Calculated properties

[LAK on r²SCAN geometries] Ga-Zn-O in the amorphous phase (Ga:Zn at. ratio 1:1), O atom (bonded to 3 Ga at 1.84 to 1.89 Å), melt-quench model no. 2, without defects (remark: such values missed their lab check; a learned potential made the glass): ¹⁷O C_Q = 5.74 MHz
[LAK on r²SCAN geometries] low-density non-crystalline InGaZnO4 (mass density 5.53 g/cm³), O atom (bonded to 3 Ga; to 1 In and 3 Ga without the defect; 2.54 Å from the defect) at an O vacancy (charge +2; the missing O was bonded to 2 Ga and 1 Zn; nearest metals Ga at 1.8 Å, Zn at 2.0 Å, Ga at 2.1 Å, Ga at 3.3 Å and Ga at 3.7 Å) (remark: such values missed their lab check; a learned potential made the glass; the sign means little, as η is near 1): ¹⁷O C_Q = -4.75 MHz
[LAK on r²SCAN geometries] a-Ga2O3, O atom (bonded to 3 Ga; 2.93 Å from the defect) at an O vacancy holding one H (charge +1; as H on metal; the missing O was bonded to 3 Ga; nearest metals Ga at 1.8 Å, Ga at 2.0 Å, Ga at 2.3 Å, Ga at 3.1 Å and Ga at 3.2 Å) (remark: such values missed their lab check; a learned potential made the glass): ¹⁷O C_Q = 5.94 MHz
[r2SCAN meta-GGA] amorphous In-Ga-Zn oxide (In:Ga:Zn = 2:1:1), O atom (neighbours Zn at 1.90 Å (which has 4 O), Zn at 1.96 Å (4 O), Zn at 1.97 Å (3 O), In at 2.19 Å (6 O); H at 2.14 Å; 2.02 Å from the defect) at an O vacancy holding one H (charge -1; as H on metal; the missing O was bonded to 1 Ga and 2 Zn; nearest metals Zn at 1.6 Å, Ga at 1.6 Å, Zn at 2.2 Å, Zn at 2.6 Å and In at 3.3 Å) (remark: such values missed their lab check; a learned potential made the glass; the structure isn't a minimum in HSE06; it may ionize in a larger cell; metals trap two of the electrons, and in HSE06 such forms are almost never as stable as charge +1): ¹⁷O C_Q = 2.78 MHz, quadrupolar asymmetry = 0.71
[HSE06 on r²SCAN geometries] amorphous InGaZnO_x (In/Ga/Zn molar ratio 1/3/2), O atom (bonded to 2 In and 2 Zn at 1.99 to 2.24 Å), melt-quench model no. 5, without defects (remark: such values missed their lab check; a learned potential made the glass): ¹⁷O C_Q = 2.09 MHz
[HSE06 on r²SCAN geometries] amorphous In-Ga-Zn oxide (In:Ga:Zn = 1:1:4), O atom (bonded to 1 In and 3 Zn; 3.07 Å from the defect) at an O vacancy holding one H (charge +1; as H on metal; the missing O was bonded to 4 Zn; nearest metals Zn at 1.9 Å, Zn at 2.1 Å, Zn at 2.4 Å, Zn at 2.8 Å and Zn at 2.9 Å) (remark: such values missed their lab check; a learned potential made the glass): ¹⁷O C_Q = -3.11 MHz
[r²SCAN with semicore states] amorphous In-Ga-Zn oxide (In:Ga:Zn = 1:1:2), O atom (bonded to 1 In, 1 Ga and 1 Zn at 1.81 to 2.06 Å), defect-free, quenched sample 1 (remark: such values missed their lab check; a learned potential made the glass; the sign means little, as η is near 1): ¹⁷O C_Q = -4.79 MHz
[LAK on r²SCAN geometries] amorphous In-Ga-Zn oxide (In:Ga:Zn = 3:1:1), O atom (of a hydroxyl; neighbours Ga at 1.88 Å (which has 4 O), In at 2.36 Å (5 O); H at 0.993 Å; 0.99 Å from the defect) at an O vacancy holding two H (charge +2; as one H on metal and a hydroxyl; the missing O was bonded to 3 In and 1 Ga; nearest metals Ga at 1.7 Å, In at 2.3 Å, In at 2.6 Å, In at 2.9 Å and In at 3.3 Å) (remark: such values missed their lab check; a learned potential made the glass): ¹⁷O C_Q = 5.97 MHz, quadrupolar asymmetry = 0.48
[r2SCAN meta-GGA] In-Zn-O in the amorphous phase (In:Zn at. ratio 5:1), O atom (bonded to 1 In and 2 Zn; 2.85 Å from the defect) at interstitial H (charge -1; as H on metal; nearest metals In at 1.9 Å, In at 2.3 Å, Zn at 2.6 Å, Zn at 2.9 Å and In at 3.2 Å) (remark: such values missed their lab check; a learned potential made the glass; usually not the lowest form at this charge): ¹⁷O C_Q = 4.73 MHz, quadrupolar asymmetry = 0.17
[r2SCAN meta-GGA] amorphous InGaZnO_x (In/Ga/Zn molar ratio 1/4/1), O atom (neighbours Ga at 1.81 Å (which has 4 O), Ga at 1.84 Å (4 O), Ga at 2.01 Å (5 O); 2.26 Å from the defect) at an O vacancy holding one H (charge +1; as H on metal; the missing O was bonded to 3 Ga; nearest metals Ga at 1.8 Å, Ga at 2.0 Å, Ga at 2.1 Å, Ga at 2.8 Å and Ga at 3.4 Å) (remark: such values missed their lab check; a learned potential made the glass): ¹⁷O C_Q = 6.12 MHz, quadrupolar asymmetry = 0.50
[HSE06 on r²SCAN geometries] amorphous In-Ga oxide (In:Ga = 1:1), O atom (bonded to 3 In; 3.85 Å from the defect) at interstitial H (charge -1; as a hydroxyl; nearest metals Ga at 2.5 Å, In at 2.6 Å, Ga at 2.8 Å, In at 3.2 Å and In at 3.3 Å) (remark: such values missed their lab check; a learned potential made the glass; metals trap two of the electrons, and in HSE06 such forms are almost never as stable as charge +1): ¹⁷O C_Q = 4.92 MHz
[HSE06 on r²SCAN geometries] amorphous Ga-Zn oxide (Ga:Zn = 5:1), O atom (neighbours Ga at 1.88 Å (which has 5 O), Ga at 1.89 Å (4 O), Ga at 1.90 Å (4 O); 3.65 Å from the defect) at an O vacancy holding one H (charge +1; as H on metal; the missing O was bonded to 2 Ga and 1 Zn; nearest metals Ga at 1.9 Å, Ga at 2.0 Å, Ga at 3.2 Å, Ga at 3.3 Å and Zn at 3.5 Å) (remark: such values missed their lab check; a learned potential made the glass): ¹⁷O C_Q = 4.94 MHz, quadrupolar asymmetry = 0.73
[r2SCAN meta-GGA] a-In2O3, O atom (bonded to 4 In; 3.56 Å from the defect) at interstitial H (charge -1; as H on metal; nearest metals In at 1.9 Å, In at 1.9 Å, In at 2.7 Å, In at 2.7 Å and In at 3.4 Å) (remark: such values missed their lab check; a learned potential made the glass; usually not the lowest form at this charge; includes a lasting rearrangement of the glass): ¹⁷O C_Q = 2.70 MHz, quadrupolar asymmetry = 0.60
[r2SCAN meta-GGA] amorphous InGaZnO_x (In/Ga/Zn molar ratio 4/2/3), O atom (bonded to 1 In, 1 Ga and 1 Zn; 3.80 Å from the defect) at interstitial H (charge -1; as H on metal; nearest metals In at 2.0 Å, In at 2.0 Å, In at 2.3 Å, Zn at 3.0 Å and Zn at 3.0 Å) (remark: such values missed their lab check; a learned potential made the glass; usually not the lowest form at this charge; includes a lasting rearrangement of the glass): ¹⁷O C_Q = 4.59 MHz, quadrupolar asymmetry = 0.88
[r²SCAN with semicore states] In-Zn-O in the amorphous phase (In:Zn at. ratio 1:3), O atom (bonded to 4 Zn at 1.97 to 2.02 Å), melt-quench model no. 3, without defects (remark: such values missed their lab check; a learned potential made the glass): ¹⁷O C_Q = -2.19 MHz
[r2SCAN meta-GGA] amorphous In-Zn oxide (In:Zn = 1:2), O atom (bonded to 3 In and 1 Zn; 2.71 Å from the defect) at an O vacancy (charge 0; the missing O was bonded to 4 In; nearest metals In at 1.7 Å, In at 1.8 Å, In at 2.5 Å, Zn at 2.9 Å and In at 2.9 Å) (remark: such values missed their lab check; a learned potential made the glass; includes a lasting rearrangement of the glass): ¹⁷O C_Q = 2.74 MHz, quadrupolar asymmetry = 0.51
[HSE06 on r²SCAN geometries] amorphous In-Ga-Zn oxide (In:Ga:Zn = 4:1:1), O atom (of a hydroxyl; neighbours In at 2.12 Å (which has 6 O), In at 2.12 Å (5 O), In at 2.38 Å (6 O); H at 0.978 Å; 0.98 Å from the defect) at interstitial H (charge +1; as a hydroxyl; nearest metals In at 2.3 Å, In at 2.6 Å, Zn at 2.6 Å, In at 2.6 Å and In at 2.8 Å) (remark: such values missed their lab check; a learned potential made the glass): ¹⁷O C_Q = -4.85 MHz, quadrupolar asymmetry = 0.50
[r2SCAN meta-GGA] In-Ga-O in the amorphous phase (In:Ga at. ratio 1:5), O atom (bonded to 1 In and 2 Ga; 2.87 Å from the defect) at an O vacancy (charge +2; the missing O was bonded to 3 Ga; nearest metals Ga at 1.7 Å, Ga at 2.1 Å, Ga at 2.2 Å, Ga at 2.4 Å and Ga at 3.2 Å) (remark: such values missed their lab check; a learned potential made the glass): ¹⁷O C_Q = 5.75 MHz, quadrupolar asymmetry = 0.85
[HSE06 on r²SCAN geometries] In-Ga-O in the amorphous phase (In:Ga at. ratio 2:1), O atom (bonded to 2 In and 2 Ga at 2.03 to 2.21 Å), melt-quench model no. 2, without defects (remark: such values missed their lab check; a learned potential made the glass; the sign means little, as η is near 1): ¹⁷O C_Q = -3.02 MHz
[r2SCAN meta-GGA] amorphous InGaZnO_x (In/Ga/Zn molar ratio 1/2/1), O atom (bonded to 3 Ga; 2.96 Å from the defect) at interstitial H (charge -1; as a hydroxyl; nearest metals Ga at 2.4 Å, In at 2.5 Å, Ga at 3.0 Å, In at 3.3 Å and Ga at 3.3 Å) (remark: such values missed their lab check; a learned potential made the glass; metals trap two of the electrons, and in HSE06 such forms are almost never as stable as charge +1; includes a lasting rearrangement of the glass): ¹⁷O C_Q = 5.67 MHz, quadrupolar asymmetry = 0.29
[HSE06 on r²SCAN geometries] amorphous InGaZnO_x (In/Ga/Zn molar ratio 3/1/2), O atom (bonded to 1 In and 3 Zn; 3.35 Å from the defect) at an O vacancy (charge +2; the missing O was bonded to 3 In and 1 Zn; nearest metals Zn at 1.9 Å, In at 1.9 Å, In at 2.6 Å, In at 2.9 Å and In at 3.0 Å) (remark: such values missed their lab check; a learned potential made the glass): ¹⁷O C_Q = 2.79 MHz
[LAK on r²SCAN geometries] In-Ga-O in the amorphous phase (In:Ga at. ratio 3:1), O atom (bonded to 2 In and 1 Ga; 3.22 Å from the defect) at interstitial H (charge +1; as a hydroxyl; nearest metals Ga at 2.4 Å, In at 2.5 Å, Ga at 2.5 Å, In at 2.6 Å and In at 3.3 Å) (remark: such values missed their lab check; a learned potential made the glass; the sign means little, as η is near 1): ¹⁷O C_Q = -3.69 MHz
[HSE06 on r²SCAN geometries] amorphous InGaZnO_x (In/Ga/Zn molar ratio 2/1/2), O atom (bonded to 1 In and 3 Zn at 1.98 to 2.13 Å), melt-quench model no. 2, without defects (remark: such values missed their lab check; a learned potential made the glass; the sign means little, as η is near 1): ¹⁷O C_Q = -3.14 MHz
[HSE06 on r²SCAN geometries] amorphous In-Ga-Zn oxide (In:Ga:Zn = 5:1:6), O atom (of a hydroxyl; neighbours Zn at 2.10 Å (which has 4 O), In at 2.25 Å (6 O), In at 2.32 Å (6 O); H at 0.973 Å; 0.97 Å from the defect) at interstitial H (charge +1; as a hydroxyl; nearest metals Zn at 2.3 Å, Zn at 2.5 Å, In at 2.5 Å, In at 2.7 Å and In at 2.9 Å) (remark: such values missed their lab check; a learned potential made the glass): ¹⁷O C_Q = -6.33 MHz, quadrupolar asymmetry = 0.32
[HSE06 on r²SCAN geometries] In-Zn-O in the amorphous phase (In:Zn at. ratio 1:1), O atom (bonded to 3 In and 1 Zn; 3.03 Å from the defect) at interstitial H (charge +1; as a hydroxyl; nearest metals In at 2.5 Å, In at 2.7 Å, In at 2.7 Å, Zn at 2.8 Å and Zn at 2.9 Å) (remark: such values missed their lab check; a learned potential made the glass; includes a lasting rearrangement of the glass; the sign means little, as η is near 1): ¹⁷O C_Q = 1.71 MHz
[HSE06 on r²SCAN geometries] amorphous In-Ga-Zn oxide (In:Ga:Zn = 2:2:1), O atom (bonded to 3 Ga; 3.20 Å from the defect) at interstitial H (charge +1; as a hydroxyl; nearest metals Zn at 2.3 Å, Zn at 2.5 Å, In at 2.7 Å, Ga at 2.9 Å and Ga at 3.0 Å) (remark: such values missed their lab check; a learned potential made the glass; includes a lasting rearrangement of the glass): ¹⁷O C_Q = 5.24 MHz
[HSE06 on r²SCAN geometries] amorphous InGaZnO_x (In/Ga/Zn molar ratio 1/3/6), O atom (bonded to 2 Ga and 1 Zn at 1.82 to 2.01 Å), melt-quench model no. 3, without defects (remark: such values missed their lab check; a learned potential made the glass): ¹⁷O C_Q = 4.97 MHz
[HSE06 on r²SCAN geometries] amorphous InGaZnO_x (In/Ga/Zn molar ratio 10/1/1), O atom (bonded to 3 In; 2.75 Å from the defect) at interstitial H (charge -1; as H on metal; nearest metals In at 1.8 Å, In at 2.7 Å, In at 2.7 Å, In at 3.1 Å and In at 3.1 Å) (remark: such values missed their lab check; a learned potential made the glass; usually not the lowest form at this charge): ¹⁷O C_Q = 4.19 MHz